Computed values

Calculations on rhombohedral La₂ZnNiO₆ [#148] with r2SCAN+U yield a ρ of 7.19 g/cm^3 and an E_hull (compound itself excluded from the hull) of 2 meV per atom. With r2SCAN, we obtain for hexagonal CaLaSi [#194] a ρ of 4.21 g/cm^3, an E_coh of 4.02 eV atom⁻¹ and a Fermi-level density of states of 0.618 per eV per atom. Calculations on La2Sb3Te [P-4m2] with r2SCAN+rVV10 yield a ρ of 6.88 g/cm^3, an E_coh of 4.21 eV atom⁻¹ and a Fermi-level density of states of 0.67 per eV per atom. With PBE, we obtain for cubic NbRe [#221] a ρ of 14.13 g/cm^3, an E_hull (compound itself excluded from the hull) of -140 meV per atom, an E_coh of 7.70 eV atom⁻¹ and a Fermi-level density of states of 0.26 per eV per atom. Experiment gives Nb0.5Re0.5 (alloy, σ, P42/mnm) a density of 14.4 g/cm³. With r2SCAN+rVV10, we obtain for orthorhombic KLiO₂ [#67] a ρ of 2.65 g/cm^3, an E_hull (compound itself excluded from the hull) of 38 meV per atom and an E_coh of 3.45 eV atom⁻¹. Calculations on CaCeBi2O6 [Pm] with r2SCAN yield a ρ of 6.50 g/cm^3 and an E_coh of 5.13 eV atom⁻¹. With r2SCAN+rVV10, we obtain for orthorhombic SrAl₂Se₄ [#66] a ρ of 4.09 g/cm^3, an E_hull (compound itself excluded from the hull) of -78 meV per atom and an E_coh of 4.36 eV atom⁻¹. With r2SCAN, we obtain for monoclinic BaAcPd₂P₂ [#4] a ρ of 7.51 g/cm^3, an E_hull (compound itself excluded from the hull) of 74 meV per atom, an E_coh of 4.60 eV atom⁻¹ and a Fermi-level density of states of 0.58 per eV per atom.